Simulation summary

- tetragonal Ra2MgF6 (#139), (100) surface, 6.1 Å film: PBEsol ionization energy 7.42 eV
- La3ScI4Br4 (Cm): r2SCAN+D3(BJ) V/N 36.2 Å^3/atom
- orthorhombic TaNb2Mo3 (#35), Ta-site Zr, 1 in 4: r2SCAN average DOS within approximately ±0.4 eV of the Fermi level 0.752 states/eV per atom
- monoclinic Mg2Sc3GaO8 (#8), neutral Sc vacancy defect (site 3 of 3), 28-atom cell, from the pure elements: r2SCAN E_form 14.31 eV
- monoclinic VSi2O6 (#15): r2SCAN+rVV10 (remark: doubtful: it includes the strain energy of another functional's geometry) heat of formation -2.86 eV/atom
- TeAsCl, Cl-site O in a sheet, 1 in 12: HSE12s (remark: doubtful) net spin magnetization integrated over the cell 1 μB
- orthorhombic CuAlSTe (#24), Al-site Ge, 1 in 8: PBEsol ΔE_sub 1.84 eV
- Fr5AuBr4 (I4/mmm), (100) surface, 10.3 Å film: PET-MAD-S 1.6 (machine-learned potential) E_surf 0.16 J/m2
- trigonal Pd7Cu4Ga (#164), Pd-site Rh (next to 6 Cu and 8 Pd), 1 in 21: HSE06 average DOS within approximately ±0.4 eV of the Fermi level 0.360 states/eV per atom
- PtAuBi6 (C2/m), neutral Au vacancy, 32-atom cell, from the pure elements: PET-OMAD-S (machine-learned potential) E_form 0.38 eV
- monoclinic Zr5Se2S2 (#12): PBEsol heat of formation -1.33 eV/atom
- KNaZnSe2, (001) film, about 8 Å thick (on the ordered crystal's own axes), with O for the outermost Se: r2SCAN EA 1.75 eV